the second intermediate in the aqueous cleavage of the Ge-O bond of GeF3-OSi(OH)3 (a cluster model of a silicate of Ge) by HCl (3 further explicit waters, etchant at 1 mol/L, its parts already together, associative path; at this point: adduct) was studied in B3LYP-D4/C-PCM, where its germanium–oxygen separation along the bond to the leaving group equals 1.834 angstrom, its interatomic distance between Ge and Cl in the new bond equals 2.270 angstrom and its ∠(new bond, bond to LG) equals 93 °.
the third transition state in the aqueous cleavage of the Ge-O bond of Ge(OH)2F-OSiH3 (a cluster model of SiGe's oxide) by OH⁻ (3 further explicit waters, etchant at 1 mol/L, associative path; at this point: 2 H transfers) was studied in B3LYP-D4/C-PCM, where its germanium–oxygen separation along the bond to the leaving group equals 1.795 angstrom and its magnitude of the unstable-mode frequency equals 936 cm^-1.
the TS2 structure for aqueous-phase Ge–O scission of Ge(OGeH₃)₂(OH)-OGeH₃ (a molecular model of GeO₂) by the HF₂⁻ anion (3 further explicit waters, etchant at 1 mol/L, associative path; at this point: H transfer) was studied in B3LYP-D4/C-PCM (remark: the vibrations don't confirm a saddle), where its germanium–oxygen separation along the bond to the leaving group equals 1.926 angstrom.
the second intermediate in the aqueous cleavage of the Ge-O bond of GeF3-OSi(OH)3 (a cluster model of a silicate of Ge) by HF2⁻ (3 further explicit waters, etchant at 1 mol/L, associative path; at this point: adduct) was studied in B3LYP-D4/C-PCM, where its germanium–oxygen separation along the bond to the leaving group equals 1.856 angstrom.
the second transition state in the aqueous cleavage of the Ge-O bond of GeH(GeH3)2-OH (a cluster model of germanium) by OH⁻ (3 further explicit waters, etchant at 1 mol/L, associative path; at this point: Ge-O breaks and H transfer) was studied in B3LYP-D4/C-PCM, where its germanium–oxygen separation along the bond to the leaving group equals 2.731 angstrom and its magnitude of the unstable-mode frequency equals 852 cm^-1.